First-principles data

At the PBEsol level, cubic ZrO$_2$ (Fm$\bar{3}$m, No. 225) shows a ΔE relative to Pbcn of -28.37 meV/atom.

According to MACE-MPA-0 (machine-learned potential), rutile GeO$_2$ (P4$_2$/mnm, No. 136) (started as Pnnm) has a ΔE relative to Pbcn of -34.11 meV/atom.